Computed values

HSE06 hybrid DFT gives LiMn$_{11}$Ge$_{11}$O$_{32}$(SO$_4$) (P1) an E$_f$ of -1.8 eV per atom.
r2SCAN+rVV10 predicts that GaAl$_3$N$_4$ (Pmn2$_1$) has an E$_f$ of -1.4 eV per atom.
HSE06 hybrid DFT gives Sr2ScTaSi2O10 (P-1) an E$_f$ of -3.2 eV per atom.
r2SCAN meta-GGA gives SnNb3O6 (P63/mcm) (no spin) an E$_f$ of -2.3 eV per atom.
r2SCAN+rVV10 gives MgAlSbSe (Pca21) an E$_f$ of -0.8 eV per atom.
r2SCAN meta-GGA gives Ti2Si3As (Cmcm) an E$_f$ of -0.6 eV per atom.
r2SCAN meta-GGA gives Zn$_8$Ti$_6$V$_6$N$_9$ (P-3) an E$_f$ of -1.1 eV per atom.
r2SCAN+rVV10 gives Cd$_2$Sb$_3$I (C2/c) an E$_f$ of -0.2 eV per atom.
r2SCAN meta-GGA gives Sc$_5$Hf$_3$N$_8$ (R-3m) an E$_f$ of -2.2 eV per atom.
r2SCAN meta-GGA gives MgPd$_4$Cd$_3$ (I4/mmm) an E$_f$ of -0.5 eV per atom.
DFT (PBEsol) gives La$_2$YTaO$_7$ (Cmcm) an E$_f$ of -3.4 eV per atom.
Experimentally, BaSiO3 (P212121) has a formation enthalpy of -1618 kJ/mol, or -3.3539 eV/atom (298 K). HSE06 hybrid DFT predicts that orthorhombic BaSiO$_3$ has an E$_f$ of -3.1 eV per atom.
r2SCAN meta-GGA predicts that W$_2$Mo$_2$Si$_8$H (Cmm2) (ISPIN = 1) has an E$_f$ of -0.2 eV per atom.
r2SCAN+rVV10 gives Ga$_{16}$TeO$_{24}$F$_6$ (P-3) an E$_f$ of -2.1 eV per atom.
r2SCAN meta-GGA predicts that Au$_2$AlO$_2$ (P-3m1) has an E$_f$ of -1.6 eV per atom.
r2SCAN+rVV10 gives Li$_2$PbCdTe$_4$ (Pmn2$_1$) an E$_f$ of -0.6 eV per atom.
r2SCAN meta-GGA predicts that La$_6$Rh$_5$ (P-31m) has an E$_f$ of -0.8 eV per atom.
r2SCAN meta-GGA gives Al$_4$GeP$_3$ (P-43m) an E$_f$ of -0.4 eV per atom.
r2SCAN meta-GGA predicts that Mg$_9$NiAu$_6$ (Pm-3m) has an E$_f$ of -0.5 eV per atom.
r2SCAN meta-GGA predicts that Sr$_4$AgO$_6$ (C2/c) has an E$_f$ of -2.2 eV per atom.
r2SCAN meta-GGA gives Li$_5$GaGe$_2$O$_8$ (P2$_1$) an E$_f$ of -2.1 eV per atom.
r2SCAN meta-GGA gives Tc$_3$Al$_5$B (Cmcm) an E$_f$ of -0.5 eV per atom.
r2SCAN+rVV10 predicts that LiBiTe$_2$ (R-3m) has an E$_f$ of -0.6 eV per atom.
r2SCAN meta-GGA predicts that CsBeNbSe$_4$ (I-4) has an E$_f$ of -1.1 eV per atom.
r2SCAN meta-GGA predicts that NbRh$_4$Ga$_3$ (P2$_1$/m) has an E$_f$ of -0.7 eV per atom.
OFR2 gives L10-ordered MnGa an E$_f$ of -0.2 eV per atom.
r2SCAN meta-GGA predicts that Zn20W6ON24Te (P3) has an E$_f$ of -0.4 eV per atom.
r2SCAN meta-GGA predicts that CaFeO$_4$ (I4$_1$/amd) has an E$_f$ of -1.8 eV per atom.
r2SCAN+rVV10 gives CsC$_5$ (C2/c) an E$_f$ of -0.1 eV per atom.
r2SCAN meta-GGA predicts that BaCa(O2)2 (P4/mbm) has an E$_f$ of -2.0 eV per atom.
HSEsol predicts that Ag$_{16}$Mg$_7$PtSi$_8$Se$_{32}$ (P-42m) has an E$_f$ of -0.6 eV per atom.
r2SCAN meta-GGA gives Sc$_3$TiC$_2$ (R-3m) an E$_f$ of -0.6 eV per atom.